First-principles data

At the PBE+D3(BJ) level, Cd2ClP (space group P3m1, trigonal) shows a volume of 27.7 Å³/atom.